First-principles data

| compound | symmetry | method | interband contribution to ε2 at 0.5 eV | interband contribution to ε2 at 0.75 eV | interband contribution to ε2 at 1 eV | interband contribution to ε2 at 1.25 eV | interband contribution to ε2 at 1.5 eV | interband contribution to ε2 at 2 eV |
|---|---|---|---|---|---|---|---|---|
| YRuGeSi | P21/m | r2SCAN | 29 | 24 | 16 | 16 | 16 | 13 |